First-principles data

formula; space group; method; mean density of states in a window of roughly ±0.2 eV centred on E_F [states/eV per atom]
Ti5VC2; Pm; DFT-r2SCAN; 0.722